First-principles data

InGaZnO4 (R3m) with Y on 25% of the In sites (3.1×10²¹ cm⁻³), crystal with Ga and Zn in separate layers, periodic array of neutral dopants, at the undoped r2SCAN lattice, no spin-orbit coupling by TASK on r²SCAN geometries (remark: the same calculation in HSE06 missed its lab check) -> calculated change in the band gap on doping (between the host-like band edges) 0.326 eV
1.3×10²¹ cm⁻³ Ga-doped SiC (polytype 4H, P63mc, Si-site dopant fraction 2.78%), periodic array of neutral dopants, site beside 4 C (hexagonal), at the undoped r2SCAN lattice, site symmetry 3m, no spin-orbit coupling by TASK on r²SCAN geometries (remark: the same calculation in HSE06 missed its lab check; another form is close in energy, and other methods may prefer it) -> calculated change in the band gap on doping (between the host-like band edges) -0.063 eV
1.0×10²¹ cm⁻³ Sb-doped SiC (polytype 4H, P63mc, C-site dopant fraction 2.08%), periodic array of neutral dopants, site beside 4 Si (hexagonal), at the undoped r2SCAN lattice, site symmetry 3m, no spin-orbit coupling by TASK on r²SCAN geometries (remark: the same calculation in HSE06 missed its lab check; another form is close in energy, and other methods may prefer it) -> calculated change in the band gap on doping (between the host-like band edges) -0.421 eV
GaAs (F-43m) at 6.25% Sn occupancy of the Ga site (1.4×10²¹ Sn atoms per cm³), periodic array of neutral dopants, at the undoped r2SCAN lattice, no spin-orbit coupling by HSE06 on r²SCAN geometries (remark: this method missed its lab check) -> calculated change in the band gap on doping (between the host-like band edges) -0.077 eV
heavily doped InGaZnO4 (R3m) in which 1.4×10²¹ tantalum atoms per cm³ replace 11.1% of the gallium atoms, crystal with Ga and Zn in separate layers, periodic array of neutral dopants, at the undoped r2SCAN lattice, no spin-orbit coupling by DFT-r2SCAN (remark: the same calculation in HSE06 missed its lab check) -> calculated change in the band gap on doping (between the host-like band edges) 0.075 eV
SiGe (F-43m) at 6.25% P occupancy of the Si site (1.5×10²¹ P atoms per cm³), ordered alloy, periodic array of neutral dopants, at the undoped r2SCAN lattice, no spin-orbit coupling by HSE06 on r²SCAN geometries (remark: this method missed its lab check) -> calculated change in the band gap on doping (between the host-like band edges) -0.025 eV
SiGe (F-43m) with Ga on 3.7% of the Ge sites (8.7×10²⁰ cm⁻³), ordered alloy, periodic array of neutral dopants, at the undoped r2SCAN lattice, no spin-orbit coupling by DFT-r2SCAN (remark: the same calculation in HSE06 missed its lab check) -> calculated change in the band gap on doping (between the host-like band edges) -0.064 eV
2H-MoTe2 (P63/mmc) with Ta on 3.12% of the Mo sites (4.1×10²⁰ cm⁻³), bulk layered crystal, periodic array of neutral dopants, at the undoped r2SCAN+rVV10 lattice, no spin-orbit coupling by LAK on r²SCAN+rVV10 geometries (remark: the same calculation in HSE06 missed its lab check) -> calculated change in the band gap on doping (between the host-like band edges) -0.019 eV
GaN (P63mc) with O on 1.39% of the N sites (6.1×10²⁰ cm⁻³), periodic array of neutral dopants, at the undoped r2SCAN lattice, no spin-orbit coupling by DFT-r2SCAN (remark: the same calculation in HSE06 missed its lab check) -> calculated change in the band gap on doping (between the host-like band edges) -0.066 eV
InAs (F-43m) at 6.25% Be occupancy of the In site (1.1×10²¹ Be atoms per cm³), periodic array of neutral dopants, at the undoped r2SCAN+rVV10 lattice, no spin-orbit coupling by HSE06 on r²SCAN geometries (remark: this method missed its lab check) -> calculated change in the band gap on doping (between the host-like band edges) 0.032 eV
monoclinic Ga2O3 (β phase, C2/m) with a substitutional In density of 9.5×10²⁰/cm³ (2.5% of the Ga lattice sites), periodic array of neutral dopants, site beside 6 O, at the undoped r2SCAN lattice, no spin-orbit coupling by DFT-r2SCAN (remark: the same calculation in HSE06 missed its lab check) -> calculated change in the band gap on doping (between the host-like band edges) 0.017 eV
Ge (Fd-3m) with Sn on 0.781% of the Ge sites (3.4×10²⁰ cm⁻³), periodic array of neutral dopants, at the undoped r2SCAN lattice, no spin-orbit coupling, conduction band edge taken at L by LAK on r²SCAN geometries (remark: the same calculation in HSE06 missed its lab check) -> calculated change in the band gap on doping (between the host-like band edges) -0.004 eV